Relaxed structures from a DFT study of a free-standing (110) film of 6 cation layers cut from rutile (P42/mnm) GeO2; 2×1 cell, bare, doped with 2 Al for Ge and 1 O vacancy per 36 Å² cell

They can include metastable forms, forms that only their symmetry keeps from distorting, and reference structures, such as a clean host or a free molecule. Many lattices were held, and may come from another functional. Learned potentials proposed many of the starting structures, and made any amorphous part.

A film (2 Al, 22 Ge and 47 O atoms), relaxed in r2SCAN+rVV10:
71
Lattice="5.7493 0 0 0 6.2284 0 0 0 32" pbc="T T F"
O 2.871 3.123 6.986
O 5.745 3.123 6.985
O 1.433 1.164 8.122
O 4.308 1.164 8.122
Ge 1.433 3.121 8.058
Ge 4.308 3.121 8.058
O 1.433 5.079 8.124
O 4.308 5.079 8.124
Ge 2.87 0.007 8.406
Ge 5.745 0.007 8.407
O 2.871 3.122 9.431
O 5.745 3.122 9.431
O 2.871 0.009 10.207
O 5.745 0.009 10.208
Ge 2.871 3.122 11.292
Ge 5.746 3.122 11.291
Ge 4.308 0.008 11.45
O 1.434 1.897 11.37
O 4.308 1.897 11.37
O 1.434 4.347 11.37
O 4.308 4.347 11.37
Ge 1.434 0.008 11.45
O 2.871 0.008 12.619
O 5.746 0.008 12.619
O 2.871 3.122 13.249
O 5.745 3.122 13.249
Ge 2.871 0.007 14.532
Ge 5.745 0.007 14.527
O 1.433 1.214 14.499
O 4.308 1.214 14.498
Ge 1.433 3.121 14.455
Ge 4.309 3.121 14.455
O 1.433 5.028 14.499
O 4.308 5.028 14.498
O 2.87 3.122 15.679
O 5.745 3.122 15.682
O 2.87 0.008 16.417
O 5.744 0.008 16.409
Ge 1.425 0.008 17.624
Ge 4.313 0.007 17.625
O 1.433 1.911 17.598
O 4.305 1.911 17.598
Ge 2.869 3.122 17.574
Ge 5.744 3.122 17.587
O 1.433 4.334 17.596
O 4.305 4.333 17.597
O 2.869 0.009 18.827
O 5.744 0.009 18.832
O 2.867 3.125 19.489
O 5.743 3.126 19.495
Ge 2.868 0.011 20.706
O 1.415 1.224 20.726
O 4.322 1.221 20.727
Ge 1.439 3.125 20.702
Ge 4.294 3.125 20.697
O 1.415 5.027 20.729
O 4.321 5.029 20.73
Ge 5.744 0.011 20.781
O 2.868 3.126 21.925
O 5.735 3.126 21.903
O 2.877 0.015 22.53
O 5.742 0.015 22.812
Ge 5.704 3.129 23.733
Ge 1.558 0.015 23.783
Al 4.162 0.016 23.818
Al 2.878 3.13 23.77
O 1.383 1.947 24.011
O 4.329 1.921 24.038
O 1.383 4.311 24.009
O 4.329 4.338 24.036
O 2.806 0.015 25.015

A film (2 Al, 22 Ge and 47 O atoms), relaxed in r2SCAN+rVV10:
71
Lattice="5.7493 0 0 0 6.2284 0 0 0 32.1" pbc="T T F"
O 0.009 3.116 7.001
O 2.883 3.116 7.001
O 1.447 1.158 8.138
O 4.322 1.158 8.138
Ge 1.446 3.116 8.074
Ge 4.321 3.116 8.074
O 1.447 5.073 8.135
O 4.321 5.073 8.135
Ge 0.01 0.001 8.419
Ge 2.884 0.001 8.419
O 0.01 3.116 9.447
O 2.884 3.116 9.447
O 0.01 6.227 10.221
O 2.884 6.227 10.22
Ge 0.01 3.113 11.309
Ge 2.885 3.113 11.309
O 1.448 1.888 11.384
O 4.322 1.888 11.384
O 1.447 4.338 11.387
O 4.322 4.338 11.387
Ge 1.447 6.228 11.462
Ge 4.321 6.228 11.462
O 0.01 0 12.631
O 2.885 0 12.631
O 0.011 3.111 13.267
O 2.886 3.111 13.267
O 1.449 1.204 14.514
O 4.323 1.204 14.514
Ge 1.448 3.111 14.476
Ge 4.323 3.111 14.476
O 1.449 5.019 14.511
O 4.323 5.019 14.511
Ge 0.011 6.226 14.538
Ge 2.885 6.226 14.54
O 0.012 3.112 15.703
O 2.886 3.112 15.701
O 0.012 6.224 16.422
O 2.887 6.224 16.426
O 1.452 1.897 17.614
O 4.323 1.897 17.614
Ge 0.013 3.11 17.613
Ge 2.887 3.11 17.609
O 1.452 4.323 17.616
O 4.323 4.323 17.616
Ge 1.446 6.224 17.629
Ge 4.327 6.224 17.628
O 0.013 6.224 18.838
O 2.888 6.224 18.837
O 0.014 3.108 19.509
O 2.889 3.109 19.522
Ge 1.449 3.109 20.745
Ge 4.328 3.109 20.745
Ge 0.014 6.223 20.744
Ge 2.889 6.223 20.713
O 1.439 1.197 20.755
O 4.339 1.198 20.754
O 1.438 5.02 20.753
O 4.34 5.02 20.753
O 0.015 3.109 21.926
O 2.89 3.109 21.951
O 2.891 6.221 22.574
O 0.017 6.221 22.839
Al 0.017 3.107 23.748
Al 2.892 3.108 23.8
Ge 1.579 6.222 23.859
Ge 4.205 6.222 23.859
O 1.424 1.895 24.041
O 4.36 1.895 24.041
O 1.424 4.32 24.041
O 4.36 4.32 24.041
O 2.892 6.222 25.099

A film (2 Al, 22 Ge and 47 O atoms), relaxed in r2SCAN+rVV10:
71
Lattice="5.7493 0 0 0 6.2284 0 0 0 32.1" pbc="T T F"
O 2.873 3.121 7.018
O 5.747 3.121 7.018
Ge 1.436 3.118 8.09
Ge 4.31 3.118 8.09
O 1.436 1.162 8.157
O 4.31 1.162 8.157
O 1.436 5.077 8.159
O 4.31 5.077 8.159
Ge 2.873 0.004 8.442
Ge 5.748 0.004 8.441
O 2.873 3.12 9.463
O 5.747 3.12 9.464
O 2.873 0.007 10.243
O 5.748 0.007 10.242
Ge 2.873 3.12 11.323
Ge 5.747 3.12 11.324
O 1.436 1.896 11.404
O 4.31 1.896 11.404
O 1.436 4.345 11.404
O 4.31 4.345 11.404
Ge 1.435 0.006 11.486
Ge 4.311 0.006 11.486
O 2.873 0.007 12.654
O 5.747 0.007 12.655
O 2.872 3.121 13.284
O 5.747 3.121 13.283
O 1.435 1.213 14.535
O 4.31 1.213 14.535
Ge 1.435 3.12 14.49
Ge 4.31 3.12 14.49
O 1.435 5.027 14.535
O 4.31 5.028 14.535
Ge 2.872 0.006 14.563
Ge 5.747 0.006 14.57
O 2.872 3.121 15.716
O 5.747 3.121 15.714
O 2.872 0.007 16.447
O 5.747 0.007 16.455
O 1.431 1.91 17.635
O 4.312 1.91 17.633
Ge 2.872 3.121 17.616
Ge 5.746 3.121 17.614
O 1.431 4.332 17.633
O 4.312 4.332 17.632
Ge 1.441 0.006 17.663
Ge 4.302 0.006 17.663
O 2.872 0.007 18.872
O 5.746 0.007 18.867
O 2.871 3.124 19.51
O 5.744 3.123 19.544
Ge 5.745 0.009 20.748
Ge 1.446 3.123 20.732
Ge 4.292 3.123 20.738
Ge 2.872 0.009 20.824
O 1.451 1.218 20.769
O 4.291 1.22 20.769
O 1.451 5.029 20.772
O 4.291 5.027 20.771
O 2.863 3.124 21.928
O 5.746 3.124 21.96
O 0.006 0.014 22.571
O 2.871 0.013 22.898
Al 2.84 3.128 23.738
Ge 4.452 0.013 23.836
Ge 0.013 3.127 23.814
Al 1.273 0.014 23.872
O 1.44 1.923 24.045
O 4.279 1.95 24.016
O 1.439 4.332 24.044
O 4.279 4.305 24.015
O 5.681 0.014 25.082

A film (2 Al, 22 Ge and 47 O atoms), relaxed in r2SCAN+rVV10:
71
Lattice="5.7493 0 0 0 6.2284 0 0 0 32.5" pbc="T T F"
O 0.005 3.126 6.992
O 2.88 3.126 6.992
O 1.443 1.165 8.115
O 4.318 1.165 8.115
Ge 1.443 3.122 8.065
Ge 4.317 3.122 8.065
O 1.443 5.08 8.125
O 4.318 5.08 8.125
Ge 0.005 0.009 8.398
Ge 2.88 0.009 8.398
O 0.006 3.122 9.439
O 2.881 3.122 9.439
O 0.007 0.018 10.2
O 2.881 0.018 10.2
Ge 0.007 3.13 11.306
Ge 2.881 3.13 11.306
Ge 1.445 0.016 11.438
Ge 4.318 0.016 11.438
O 1.444 1.904 11.379
O 4.319 1.904 11.379
O 1.444 4.356 11.37
O 4.319 4.356 11.37
O 0.007 0.015 12.606
O 2.882 0.015 12.609
O 0.007 3.137 13.263
O 2.882 3.137 13.265
Ge 0.007 0.021 14.495
Ge 2.882 0.022 14.506
O 1.444 1.226 14.491
O 4.321 1.226 14.491
Ge 1.444 3.136 14.484
Ge 4.321 3.136 14.484
O 1.444 5.046 14.498
O 4.321 5.046 14.498
O 0.008 3.136 15.706
O 2.883 3.136 15.706
O 0.009 0.03 16.391
O 2.883 0.03 16.39
Ge 1.434 0.029 17.566
Ge 4.333 0.029 17.566
O 1.445 1.918 17.601
O 4.322 1.918 17.601
Ge 2.883 3.143 17.648
O 1.445 4.368 17.595
O 4.322 4.368 17.595
Ge 0.008 3.143 17.656
O 0.009 0.028 18.842
O 2.884 0.028 18.77
O 0.009 3.148 19.511
O 2.884 3.148 19.507
Ge 2.884 0.033 20.546
Ge 0.009 0.033 20.722
Al 1.452 3.148 20.653
Al 4.317 3.148 20.653
O 1.473 1.219 20.87
O 4.295 1.219 20.87
O 1.473 5.076 20.873
O 4.295 5.076 20.873
O 0.01 3.148 21.912
O 2.885 3.147 21.946
O 0.011 0.038 22.945
Ge 0.011 3.151 23.628
Ge 2.885 3.151 23.668
O 1.445 1.976 24.083
O 4.326 1.976 24.083
O 1.445 4.327 24.08
O 4.326 4.327 24.08
Ge 1.291 0.037 24.286
Ge 4.479 0.037 24.287
O 2.885 0.037 24.978
O 0.011 0.036 25.508

A film (2 Al, 22 Ge and 47 O atoms), relaxed in r2SCAN+rVV10:
71
Lattice="5.7493 0 0 0 6.2284 0 0 0 32.5" pbc="T T F"
O 0.004 3.116 6.984
O 2.879 3.116 6.984
O 1.441 1.156 8.115
O 4.316 1.156 8.115
Ge 1.442 3.114 8.056
Ge 4.316 3.114 8.056
O 1.441 5.071 8.12
O 4.316 5.071 8.12
Ge 0.004 -0.001 8.4
Ge 2.879 -0.001 8.399
O 0.003 3.113 9.43
O 2.878 3.113 9.43
O 0.003 0 10.2
O 2.878 0 10.2
Ge 0.003 3.113 11.292
Ge 2.878 3.114 11.294
Ge 1.442 -0.001 11.44
Ge 4.313 0 11.44
O 1.44 1.888 11.367
O 4.315 1.888 11.368
O 1.44 4.339 11.367
O 4.315 4.339 11.367
O 0.003 0 12.607
O 2.877 0 12.611
O 0.003 3.114 13.252
O 2.877 3.114 13.253
Ge 0.002 -0.001 14.502
Ge 2.877 0 14.522
O 1.439 1.207 14.49
O 4.314 1.207 14.489
Ge 1.438 3.113 14.464
Ge 4.315 3.114 14.464
O 1.439 5.022 14.491
O 4.314 5.021 14.49
O 0.001 3.115 15.692
O 2.877 3.115 15.69
O 0 0.003 16.384
O 2.878 0.003 16.403
Ge 1.413 0.005 17.595
Ge 4.338 0.005 17.597
O 1.438 1.903 17.599
O 4.315 1.906 17.608
Ge 0.003 3.118 17.615
Ge 2.875 3.119 17.6
O 1.438 4.333 17.599
O 4.315 4.33 17.608
O 0.001 0.004 18.832
O 2.874 0.004 18.775
O 0.002 3.118 19.523
O 2.879 3.118 19.507
Ge 2.908 0.004 20.566
Ge 1.452 3.119 20.65
Al 5.727 0.004 20.73
Al 4.302 3.118 20.688
O 1.469 1.196 20.87
O 4.28 1.206 20.873
O 1.469 5.041 20.869
O 4.28 5.031 20.872
O 0.006 3.119 21.939
O 2.871 3.119 21.982
O 0.009 0.001 22.953
Ge 0.004 3.116 23.668
Ge 2.872 3.116 23.713
O 1.433 1.944 24.111
O 4.318 1.945 24.094
O 1.433 4.286 24.114
O 4.319 4.286 24.097
Ge 1.276 0.001 24.29
Ge 4.478 0.002 24.276
O 2.88 0.002 24.957
O 5.746 0.002 25.516

A film (2 Al, 22 Ge and 47 O atoms), relaxed in r2SCAN+rVV10:
71
Lattice="5.7493 0 0 0 6.2284 0 0 0 32.6" pbc="T T F"
O 0.009 3.088 7.014
O 2.883 3.088 7.014
O 1.446 1.13 8.143
O 4.32 1.13 8.143
Ge 1.446 3.087 8.087
Ge 4.321 3.087 8.087
O 1.446 5.045 8.148
O 4.32 5.045 8.148
Ge 0.008 6.202 8.426
Ge 2.883 6.202 8.426
O 0.007 3.087 9.461
O 2.882 3.087 9.461
O 0.007 6.21 10.228
O 2.882 6.21 10.227
Ge 0.006 3.095 11.323
Ge 2.881 3.095 11.324
O 1.444 1.87 11.401
O 4.319 1.87 11.4
O 1.444 4.32 11.393
O 4.319 4.32 11.393
Ge 1.444 6.209 11.468
Ge 4.318 6.209 11.467
O 0.006 6.209 12.637
O 2.881 6.209 12.636
O 0.006 3.102 13.283
O 2.881 3.103 13.282
O 1.446 1.195 14.516
O 4.316 1.195 14.518
Ge 1.444 3.104 14.494
Ge 4.317 3.104 14.495
O 1.446 5.01 14.521
O 4.316 5.01 14.522
Ge 0.006 6.217 14.539
Ge 2.88 6.217 14.539
O 0.007 3.102 15.722
O 2.88 3.102 15.722
O 0.008 6.22 16.409
O 2.879 6.219 16.433
O 1.444 1.893 17.64
O 4.317 1.89 17.631
Ge 0.004 3.105 17.641
Ge 2.882 3.105 17.641
O 1.444 4.317 17.639
O 4.317 4.319 17.63
Ge 1.441 6.22 17.624
Ge 4.321 6.22 17.621
O 0.005 6.218 18.8
O 2.883 6.218 18.86
O 2.881 3.104 19.548
O 0.008 3.103 19.555
Al 0.032 6.217 20.573
Al 1.447 3.103 20.724
Ge 4.316 3.103 20.687
Ge 2.85 6.217 20.74
O 1.43 1.188 20.903
O 4.336 1.178 20.902
O 1.429 5.017 20.903
O 4.336 5.027 20.902
O 0.004 3.102 22.015
O 2.887 3.102 21.99
O 2.891 6.211 23.03
Ge 2.888 3.097 23.715
Ge 0.007 3.097 23.75
O 1.449 1.925 24.142
O 1.45 4.268 24.146
O 4.32 1.925 24.156
O 4.32 4.269 24.16
Ge 1.609 6.211 24.349
Ge 4.163 6.211 24.359
O 0.013 6.212 25.038
O 2.882 6.212 25.586

A film (2 Al, 22 Ge and 47 O atoms), relaxed in r2SCAN+rVV10:
71
Lattice="5.7493 0 0 0 6.2284 0 0 0 32.1" pbc="T T F"
O 0.021 3.093 7.015
O 2.897 3.093 7.015
O 1.458 1.126 8.132
O 4.332 1.126 8.136
Ge 1.459 3.085 8.087
Ge 4.333 3.085 8.087
O 1.458 5.041 8.165
O 4.332 5.041 8.167
Ge 0.021 6.202 8.432
Ge 2.895 6.202 8.431
O 0.02 3.073 9.46
O 2.892 3.073 9.46
O 0.021 6.223 10.233
O 2.89 6.223 10.233
Ge 0.016 3.098 11.321
Ge 2.893 3.098 11.321
O 1.455 1.872 11.42
O 4.329 1.871 11.413
O 1.455 4.324 11.381
O 4.329 4.324 11.37
Ge 1.455 6.212 11.478
Ge 4.329 6.21 11.469
O 0.011 6.191 12.646
O 2.898 6.191 12.646
O 0.009 3.138 13.273
O 2.9 3.138 13.274
Ge 0.023 0.011 14.549
Ge 2.884 0.011 14.549
O 1.454 1.215 14.452
O 4.329 1.202 14.524
Ge 1.454 3.117 14.482
Ge 4.328 3.108 14.5
O 1.454 5.027 14.558
O 4.329 5.03 14.6
O 0.036 3.081 15.713
O 2.872 3.081 15.713
O 0.093 0.121 16.453
O 2.815 0.121 16.453
Al 3.045 3.295 17.539
Al 5.613 3.295 17.539
Ge 4.328 0.171 17.643
O 4.329 1.998 17.582
O 1.454 4.139 17.585
O 4.329 4.526 17.591
Ge 1.454 5.926 17.654
O 0.08 0.102 18.825
O 2.828 0.102 18.825
O 0.039 3.054 19.4
O 2.868 3.054 19.401
Ge 1.453 3.094 20.589
Ge 4.328 3.085 20.558
O 4.328 4.991 20.614
O 4.328 1.198 20.706
O 1.453 4.99 20.651
O 1.453 1.212 20.779
Ge 0.021 6.212 20.794
Ge 2.885 6.213 20.794
O 0.005 3.126 21.831
O 2.901 3.126 21.831
O 0.008 6.152 22.64
O 2.897 6.152 22.64
Ge 0.012 3.075 23.63
Ge 2.891 3.075 23.629
O 1.452 1.91 23.888
O 4.326 1.908 23.892
O 1.452 4.224 23.951
O 4.326 4.222 23.969
Ge 1.451 6.184 24.014
Ge 4.326 6.182 24.017
O 0.015 6.203 25.085
O 2.887 6.203 25.085

A film (2 Al, 22 Ge and 47 O atoms), relaxed in r2SCAN+rVV10:
71
Lattice="5.7493 0 0 0 6.2284 0 0 0 32" pbc="T T F"
O 2.874 3.117 6.99
O 5.748 3.117 6.991
O 1.436 1.152 8.125
O 4.311 1.152 8.127
Ge 1.437 3.111 8.062
Ge 4.31 3.111 8.062
O 1.436 5.067 8.147
O 4.311 5.067 8.148
Ge 2.873 6.227 8.424
Ge 5.749 6.227 8.423
O 0.001 3.098 9.435
O 2.873 3.098 9.436
O 0.001 0.009 10.225
O 2.873 0.009 10.225
Ge 2.875 3.114 11.293
Ge 5.749 3.114 11.288
O 1.439 1.89 11.398
O 4.31 1.889 11.393
O 1.439 4.336 11.367
O 4.31 4.337 11.36
Ge 1.437 6.227 11.476
Ge 4.312 6.226 11.47
O 2.879 6.206 12.642
O 5.745 6.207 12.643
O 5.745 3.147 13.239
O 2.881 3.147 13.266
O 1.438 1.229 14.447
Ge 1.424 3.127 14.438
Ge 4.329 3.114 14.449
O 4.312 1.22 14.488
O 1.437 5.029 14.542
Ge 0.004 0.022 14.576
Ge 2.871 0.021 14.57
O 4.312 5.025 14.572
O 0.023 3.084 15.686
O 2.858 3.081 15.694
O 0.053 0.118 16.439
O 2.815 0.108 16.434
O 4.31 2.022 17.543
Ge 3.018 3.315 17.512
Al 5.644 3.28 17.51
Ge 4.304 0.169 17.626
O 1.447 4.153 17.557
O 4.336 4.497 17.56
Al 1.433 5.975 17.627
O 0.04 0.099 18.789
O 2.828 0.093 18.791
O 0.026 3.045 19.361
O 2.858 3.045 19.362
Ge 4.329 3.086 20.55
Ge 1.427 3.098 20.568
O 1.439 4.983 20.592
O 4.313 4.976 20.569
O 1.44 1.222 20.726
O 4.312 1.213 20.687
Ge 0.003 6.216 20.702
Ge 2.873 6.216 20.706
O 2.883 3.132 21.783
O 5.746 3.133 21.801
O 2.881 6.141 22.567
O 5.746 6.142 22.565
Ge 0.001 3.07 23.601
Ge 2.878 3.071 23.588
O 1.44 1.905 23.831
O 4.313 1.904 23.834
O 1.44 4.217 23.915
O 4.313 4.216 23.925
Ge 1.439 6.178 23.936
Ge 4.314 6.178 23.938
O 0.003 6.202 25.01
O 2.876 6.202 25.01
